Calculations on the (010) surface of Ca2Cu2Ga (C2/c) (8.3 Å film) with HSEsol yield a work function of 3.1 eV.